DFT results

Crystal, System, Functional, Remark, Result
a free-standing (001) film of 6 cation layers cut from monoclinic (P21/c) HfO2, "2×1 cell, bare, doped with 2 Sc for Hf and 1 O vacancy per 53 Å² cell, dopants in the middle layers", one-shot HSE06 on r2SCAN+rVV10 orbitals and geometries, not checked against measurements, "Sc substitution energy, bixbyite-structure Sc2O3 consumed and monoclinic HfO2 produced 0.760 eV per Sc"
a free-standing (001) film of 6 cation layers cut from polar orthorhombic (Pca21) ZrO2, "polar axis c, 1×2 cell, with 2 × (OH⁻ added on the positive face and H⁺ added on the negative face), doped with 2 Sc for Zr and 1 O vacancy per 53 Å² cell, dopants in the middle layers", r2SCAN on r2SCAN+rVV10 geometries, not checked against measurements; the doped film is only metastable; includes a lasting rearrangement of the host; includes a rearrangement of a face, "Sc substitution energy, bixbyite-structure Sc2O3 consumed and monoclinic ZrO2 produced 0.150 eV per Sc"